TaW3S8 [P-6m2] was studied in PBE+D3(BJ), where its density of states within about 0.4 eV of the Fermi level equals 0.174 states/eV per atom.
Pt3SSe5 [R3] was studied in DFT-PBE, where its density of states within about 0.4 eV of the Fermi level equals 0.183 states/eV per atom.
P incorporated on the Ge sublattice (next to 1 Pb and 3 Si) in PbSiGe2 [R3m] (1/14 substitution) was studied in r2SCAN+SOC, where its density of states within about 0.4 eV of the Fermi level equals 0.208 states/eV per atom.
A 2D sheet of TiSnS2TeSe was studied in r2SCAN+D3(BJ)-ATM, where its density of states within about 0.4 eV of the Fermi level equals 0.291 states/eV per atom and its energy of mixing from TiSnS2Se2 and TiSnS2Te2 as such sheets equals 0.789 meV/atom.
CsK3 [P4/mmm] was studied in SCAN, where its density of states within about 0.4 eV of the Fermi level equals 0.838 states/eV per atom.
A neutral Ta-site vacancy in ZrTaC2 [R-3m] (calculated in a cell of 28 atoms) was studied in DFT-PBE, where its density of states within about 0.4 eV of the Fermi level equals 0.254 states/eV per atom.
ZrMoCS [P-6m2] was studied in DFT-PBEsol, where its density of states within about 0.4 eV of the Fermi level equals 0.500 states/eV per atom.
Within r2SCAN+D3(BJ), Br incorporated on the Te sublattice (site 4 of 8) in VMo3Te8 [Pm] (1/16 substitution) is found to have a density of states within about 0.4 eV of the Fermi level of 0.343 states/eV per atom.
AgTe3 [Im-3m] was studied in DFT-PBEsol (remark: doubtful), where its density of states within about 0.4 eV of the Fermi level equals 0.490 states/eV per atom.
PdPtGe2 [Pmc21] was studied in DFT (LDA), where its density of states within about 0.4 eV of the Fermi level equals 0.278 states/eV per atom.
In incorporated on the Sn sublattice in Heusler LiAg2Sn [Fm-3m] (1/8 substitution) was studied in DFT-PBEsol, where its density of states within about 0.4 eV of the Fermi level equals 0.238 states/eV per atom.
Ge substituting for Al in B2 IrAl [Pm-3m] (3.12% Ge) was studied in DFT-r2SCAN (remark: doubtful), where its density of states within about 0.4 eV of the Fermi level equals 0.269 states/eV per atom.
Within PW91, a neutral N interstitial defect in TaNbC2 [P-3m1] (calculated in a cell of 32 atoms) is found to have a density of states within about 0.4 eV of the Fermi level of 0.262 states/eV per atom.
Within PW91, cubic perovskite barium ruthenate is found to have a density of states within about 0.4 eV of the Fermi level of 0.646 states/eV per atom.
Within LAK, Al incorporated on the Ge sublattice (site 2 of 2) in Pt2Ge [P31m] (1/9 substitution) is found to have a density of states within about 0.4 eV of the Fermi level of 0.242 states/eV per atom.
NaAgSc2Te3Se [P4/mmm] was studied in MS2, where its density of states within about 0.4 eV of the Fermi level equals 0.265 states/eV per atom.